{"compound": "Mo36Si24O40 in the amorphous state", "system": "melt-quench model", "method": "DFT (PBEsol)", "remark": "its elements have begun to separate, so it may depend on the cell's size; a learned potential made the glass", "density of states at the Fermi level [states/(eV atom)]": 0.34}
{"compound": "Co", "space_group": "P63/mmc", "system": "suspended (10-10)-oriented film, 2.98 nm in thickness,, 28 atomic layers thick, outermost Co layer on each side 0.71 Å from the subsurface layer before relaxation", "method": "DFT (PBEsol)", "remark": "a lower magnetic state may have been missed", "density of states at the Fermi level [states/(eV atom)]": 0.850}